1. ZrNiIr intermetallic (space group P63/mmc): r²SCAN magnetization M 0.0 Bohr magnetons per atom
2. yttrium palladium silicide (Y3Pd2Si3) (space group Cmcm), He interstitial: r²SCAN change in total magnetic moment of the cell on adding one He atom 0.00 μ_B
3. scheelite-type ScVO4, native O interstitial: the study of a defect (r²SCAN, against HSE06's band edges) defect formation energy at mid-gap under the most favorable growth conditions 3.22 eV, formation energy of the interstitial with the Fermi level at midgap, referenced to the pure element 2.12 eV
4. Zr5GeSb3 (space group P63/mcm), (10-10) face: the study of adsorption in HSE06 (starting from r²SCAN's structures) H adsorption energy (HSE06) -1.10 eV, S adsorption energy (HSE06) -2.79 eV, hydrogen adsorption energy minus sulfur adsorption energy with the HSE06 hybrid functional 1.69 eV
5. Cu2GeTe2S (space group Cc): r²SCAN mean atomic volume 24 A^3/atom
6. Ca2TiPt7As2P (space group I-4m2), (001) face: the study of adsorption in HSE06 (starting from r²SCAN's structures) CO adsorption energy (HSE06) -1.298 eV
7. strontium hafnium vanadium oxide (Sr23Hf4VO32) (space group Cmmm): r²SCAN0 (remark: the magnetic order is undecided) magnetization M 0.1 Bohr magnetons per atom
8. magnesium zirconium nitride (MgZr2N) (space group R-3m), Bi at infinite dilution: r²SCAN ΔH_sol(Bi) -1.00 eV, E_sol(Bi) at the solubility limit 0.09 eV, misfit volume of Bi -2.9 Å3
9. calcium rhodium antimonide (Ca2Rh2Sb) (space group C2/c): r²SCAN E_form -0.8 eV atom⁻¹
10. Mg2CdSeS2 (space group Cmc21): r²SCAN magnetization M 0.0 Bohr magnetons per atom
11. scandium hafnium tantalum germanide (ScHf4TaGe4) (space group P4/m): r²SCAN average vacancy-set energy 2.32 eV
12. NiTeO4 (space group P21/c): r²SCAN+U modulus of elasticity in shear 93 GPa, Young's modulus E 235 GPa
13. ZnMnSiO4 (space group R-3), (11-20) surface: r²SCAN+U ionization energy 5.5 eV
14. calcium molybdenum oxide (CaMo2O4) (space group Fd-3m), (111) face: r²SCAN+U surface energy per unit area 1.6 J m⁻²
15. TmYO2(O2) (space group Cm): HSE (remark: 4f levels left out) theoretical band-gap energy 5.9 eV
16. Ti2AlN (space group P63/mmc): r²SCAN density 4.35 g/cm^3, energy above the convex hull of competing phases -41 meV atom⁻¹, cohesion energy 5.73 eV atom⁻¹, DOS at the Fermi level 0.46 per eV per atom; vs observed: density = 4.29 g/cm³ (hexagonal H phase, calculated from lattice parameters)
17. ilmenite-type MgTiO3, (0001) face: r²SCAN+rVV10 surface energy per unit area 1.4 J m⁻²
18. yttrium bismuth scandium oxide (Y8BiSc7O24) (space group P-1), (20-3) face: r²SCAN surface energy per unit area 1.2 J m⁻²
19. Sc3TeSe (space group P21/m): r²SCAN density 5.02 g/cm^3, energy above the convex hull of competing phases 90 meV atom⁻¹, cohesion energy 4.58 eV atom⁻¹, DOS at the Fermi level 0.60 per eV per atom
20. Ba8Pt5 (space group Amm2): r²SCAN+rVV10 density 7.78 g/cm^3, energy above the convex hull of competing phases 29 meV atom⁻¹, cohesion energy 4.42 eV atom⁻¹, DOS at the Fermi level 0.43 per eV per atom
21. YHf3N4 (space group P63/mmc), interstitial Cu: r²SCAN (remark: with one N atom pushed out of its site, with the framework broken) Cu–host binding energy for a single guest atom -6.71 eV
22. Hf2CS MAX phase (space group P63/mmc): r²SCAN mean atomic volume 15 A^3/atom
23. Sr2MgTeO6 (space group C2/m): r²SCAN+rVV10 magnetization M 0.0 Bohr magnetons per atom
24. Ag3SbS4 (space group Pmn21), substitutional Sn on the Sb site: a hydrogen-like model (on r²SCAN's band mass) (remark: a hydrogen-like estimate) deepest defect energy level (above the VBM or below the CBM, whichever is closer) 0.09 eV, acceptor transition level of the dopant relative to the valence-band maximum 0.09 eV
25. LiCuIn2Te4 (space group I-4): r²SCAN+rVV10 density 5.42 g/cm^3, energy above the convex hull of competing phases 6 meV atom⁻¹, cohesion energy 3.17 eV atom⁻¹
26. monoclinic AgO, neutral Ag vacancy, Ag-rich: r²SCAN ΔEf 1.4 eV
27. CF-type CaAl2O4: HSE theoretical band-gap energy 6.8 eV
28. ZrTe4 (space group P4/mcc), neutral Zr vacancy, Zr-rich: r²SCAN ΔEf 5.2 eV
29. tantalum selenide (Ta3Se4) (space group P63/m), face: (1 1 0): r²SCAN E_surf of the energetically most favourable (110) termination 0.18 J m⁻², (110) work function for the energetically most favorable termination 4.78 eV
30. SrGe4O9 (space group P321), (10-10) face: r²SCAN adsorption energy of atomic hydrogen on a surface anion -0.06 eV
31. MnFeGa intermetallic (space group Pnma), (010) face: r²SCAN electron work function 4.4 eV
32. CaGe(BO3)2 (space group R-3): r²SCAN (on a learned potential's structures, which DFT didn't relax again where its forces were small, with any size correction from that potential's own relaxations) oxygen vacancy migration energy for three-dimensional diffusion 1.74 eV